First-principles data

orthorhombic CH₅BN₂S (Pnma) was studied in r2SCAN + spin-orbit coupling, where its spin-splitting energy ΔE (VB) equals 0.00 meV, its linear-in-k valence-band spin-splitting parameter equals 0.00 eV Å, its conduction-band spin splitting equals 0.00 meV and its k-linear conduction-band spin-splitting coefficient equals 0.00 eV Å.